r2SCAN run on CaMgLa₂ (Pmm2) finished: density of states within about 0.2 eV of the Fermi level = 1.184 states/eV per atom, mean Fermi velocity = 3.022 10⁵ m/s, Drude plasma energy (mean over directions) = 3.561 eV, resistivity times mean free path, ρλ (mean over directions) = 15.38 10⁻¹⁶ Ω m²
vdW-DF3-opt2 run on Ir₂Ag₅ (C2/m) finished: volume = 16.4 Å³ per atom
r2SCAN run on Hf3W2 (R-3m), on the lattice of Ta3W2 finished: density of states within about 0.2 eV of the Fermi level = 0.807 states/eV per atom
PBEsol run on Ag₂Al₂STe₂Se (C2) finished: shear modulus (Hill average) = 16.24 GPa, Young's modulus (Hill average) = 42.60 GPa, highest zone-centre vibration of the computed cell = 392.8 cm⁻¹, energy of mixing from Ag2Al2STe3 and Ag2Al2SSe3 in the C2 structure = 11.69 meV/atom, Poisson's ratio (Hill average) = 0.312, longitudinal speed of sound in a polycrystal = 3.402 km/s
PBEsol run on Cu₂Al₂Te₂SeS (P1) finished: hole mass (harmonic mean over directions) = 0.306 m_e, shear modulus (Hill average) = 28.76 GPa, Young's modulus (Hill average) = 75.64 GPa, highest zone-centre vibration of the computed cell = 392.2 cm⁻¹, energy of mixing from Cu2Al2SeS3 and Cu2Al2Te3Se in the C2 structure = 15.77 meV/atom, Poisson's ratio (Hill average) = 0.315
PET-OMat-S (machine-learned potential) run on BaFeO3 (Pm-3m), -1.5% biaxial strain in the (001) plane finished: energy relative to the unstrained cell = 4.262 meV/atom, mean in-plane stress, positive in tension = -3.518 GPa
BEEF-vdW run on SrCaBi₃ (C2/c) finished: density of states within about 0.4 eV of the Fermi level = 0.459 states/eV per atom, energy of mixing from Ca2Bi3 and Sr2Bi3 in the Immm structure = 7.634 meV/atom
SevenNet-l3i5 (machine-learned potential) run on LaY₅Cl₆ (Cm) (remark: doubtful: it includes the strain energy of another functional's geometry) finished: energy of formation = -1.50 eV per atom
HSE06 run on CsK3Zn2Se4 (Cm) finished: mean electron mass = 0.26 electron masses
PBEsol run on La₃AuCu₂ (P4/mmm) (remark: doubtful) finished: density of states within about 0.2 eV of the Fermi level = 0.975 states/eV per atom
SevenNet-0 (machine-learned potential) run on Ti₄AuGaC₂ (P6̄m2) finished: energy of formation = -0.78 eV per atom
PBEsol run on Ba₂CaSe₃ (P3̄m1) finished: hole mass (harmonic mean over directions) = 0.465 m_e, shear modulus (Hill average) = 24.77 GPa, Young's modulus (Hill average) = 62.45 GPa, elastic constant C11 = 72.46 GPa, elastic constant C12 = 24.63 GPa